Relaxed structures from a DFT study of the aqueous equilibrium [Cu(NO3)2(H2O)2]⁻ + NO3⁻ ⇌ [Cu(NO3)3(H2O)]²⁻ + H2O; ligand, in any protonation state: nitrate

They can include metastable forms and fragments. Learned potentials proposed many of the starting structures.

A dissolved species (1 Cu, 2 H, 3 N and 10 O atoms, charge -2, singlet), relaxed in B3LYP-D4 in a continuum of water:
16
pbc="F F F"
Cu -0.318 0.008 0.547
O -2.187 -0.768 -0.16
N -2.341 -1.735 -0.959
O -1.364 -2.451 -1.277
O -3.47 -1.967 -1.42
O -0.469 0.813 2.407
N 0.57 1.33 2.933
O 1.647 1.308 2.313
O 0.474 1.845 4.059
O 0.162 1.523 -0.947
N 1.172 1.534 -1.703
O 1.432 2.557 -2.359
O 1.904 0.521 -1.792
O 1.018 -1.539 -0.162
H 1.452 -0.962 -0.826
H 0.318 -2.019 -0.654

A dissolved species (1 Cu, 3 N and 9 O atoms, charge -2, singlet), relaxed in B3LYP-D4 in a continuum of water:
13
pbc="F F F"
Cu 0.285 -0.408 0.227
O 1.659 2.034 0.76
N 2.544 1.252 0.373
O 2.229 0.046 0.091
O 3.727 1.602 0.253
O -0.785 0.517 -1.447
N -0.748 -0.316 -2.4
O -0.162 -1.405 -2.224
O -1.289 -0.04 -3.483
O -1.787 0.429 1.998
N -1.878 -0.81 1.972
O -1.036 -1.481 1.284
O -2.759 -1.42 2.594

A dissolved species (1 Cu, 2 H, 3 N and 10 O atoms, charge -2, singlet), relaxed in B3LYP-D4 in a continuum of water:
16
pbc="F F F"
Cu -0.242 0.332 0.314
O -0.986 -1.626 -0.098
N -1.332 -2.083 -1.224
O -1.33 -1.34 -2.233
O -1.674 -3.273 -1.318
O 1.871 0.123 0.454
N 2.722 0.423 -0.431
O 2.356 0.967 -1.498
O 3.921 0.174 -0.228
O -1.196 1.358 1.807
N -1.178 0.856 2.977
O -0.591 -0.222 3.172
O -1.751 1.463 3.898
O -0.41 1.233 -1.685
H -0.741 0.4 -2.083
H 0.56 1.216 -1.825

A dissolved species (1 Cu, 2 H, 3 N and 10 O atoms, charge -2, singlet), relaxed in B3LYP-D4 in a continuum of water:
16
pbc="F F F"
Cu 0.023 0.488 0.01
O -0.79 -0.922 -1.57
N -0.195 -2 -1.832
O -0.837 -3.06 -1.926
O 1.052 -1.999 -1.998
O 0.333 -0.85 1.537
N -0.671 -1.321 2.162
O -0.476 -2.173 3.047
O -1.814 -0.924 1.88
O 0.068 3.156 1.217
N -0.799 3.203 0.326
O -1.032 2.166 -0.377
O -1.449 4.236 0.099
O 2.025 0.351 -0.922
H 2.713 0.152 -0.269
H 1.851 -0.503 -1.382

A dissolved species with 12 outer waters (1 Cu, 26 H, 3 N and 22 O atoms, charge -2, singlet), relaxed in B3LYP-D4 in a continuum of water:
52
pbc="F F F"
Cu 0.246 -1.465 0.558
O -1.821 -1.585 0.015
N -2.25 -2.162 -1.024
O -1.615 -3.103 -1.53
O -3.322 -1.775 -1.535
O 0.744 -0.44 2.209
N 1.951 -0.041 2.348
O 2.784 -0.3 1.468
O 2.246 0.599 3.368
O 1.046 -0.414 -1.281
N 2.26 -0.609 -1.609
O 2.992 0.358 -1.846
O 2.687 -1.781 -1.687
O 0.865 -3.325 -0.296
H 1.549 -2.981 -0.914
H 0.064 -3.491 -0.836
O -3.86 1.108 -1.558
H -3.047 1.534 -1.931
H -3.703 0.15 -1.66
O -1.577 2.228 -2.588
H -0.953 2.321 -1.831
H -1.226 1.443 -3.072
O -1.011 1.79 1.879
H -1.897 1.411 1.636
H -0.481 1.025 2.176
O 1.873 -4.653 1.882
H 1.453 -4.294 1.067
H 2.117 -5.564 1.66
O 0.289 2.191 -0.519
H 0.613 1.298 -0.766
H -0.193 2.06 0.334
O 2.577 3.616 0.267
H 1.783 3.12 -0.034
H 2.517 3.591 1.248
O -2.783 -1.626 -4.314
H -3.417 -1.032 -4.744
H -3.138 -1.761 -3.413
O -0.532 -0.085 -3.712
H -1.295 -0.68 -3.899
H -0.125 -0.414 -2.89
O -0.376 4.028 3.283
H -0.704 3.215 2.823
H -0.718 3.962 4.187
O 2.335 3.5 3.066
H 2.391 2.539 3.222
H 1.38 3.713 3.198
O 4.081 -2.92 1.84
H 3.323 -3.545 1.876
H 3.671 -2.054 1.667
O -3.318 0.596 1.112
H -3.58 0.954 0.23
H -2.895 -0.252 0.866

A dissolved species with 12 outer waters (1 Cu, 24 H, 3 N and 21 O atoms, charge -2, singlet), relaxed in B3LYP-D4 in a continuum of water:
49
pbc="F F F"
Cu 2.073 -0.08 1.536
O 2.282 2.657 0.242
N 3.432 2.199 0.351
O 3.629 1.117 0.982
O 4.415 2.785 -0.142
O 1.943 -0.892 -0.581
N 0.945 -1.191 -1.267
O 0.118 -2.036 -0.854
O 0.775 -0.65 -2.386
O -0.583 1.11 0.416
N -0.796 0.617 1.528
O 0.16 0.304 2.29
O -1.97 0.404 1.928
O -3.355 -3.533 1.174
H -3.18 -3.002 0.356
H -4.308 -3.451 1.327
O -1.72 -2.271 2.977
H -1.845 -1.336 2.72
H -2.371 -2.764 2.417
O 3.957 4.934 -1.902
H 3.453 5.623 -1.443
H 4.07 4.221 -1.235
O 0.72 2.175 -2.206
H 0.853 1.213 -2.327
H 1.146 2.366 -1.35
O -2.735 -2.02 -1.051
H -1.763 -1.969 -0.963
H -3.061 -1.114 -0.815
O -3.586 0.513 -0.422
H -3.062 1.036 -1.074
H -3.091 0.592 0.419
O 2.367 3.719 -3.889
H 1.772 3.15 -3.354
H 2.927 4.169 -3.219
O -1.799 -0.814 -3.574
H -2.312 -1.322 -2.915
H -0.884 -0.858 -3.224
O -2.139 1.756 -2.477
H -2.054 0.897 -2.95
H -1.213 2.002 -2.272
O 0.45 -1.863 4.831
H -0.322 -2.072 4.266
H 0.23 -1.012 5.238
O 0.458 -3.385 1.559
H 0.395 -2.94 0.688
H -0.287 -2.999 2.074
O 2.316 -1.814 2.743
H 1.757 -2.478 2.26
H 1.796 -1.693 3.572
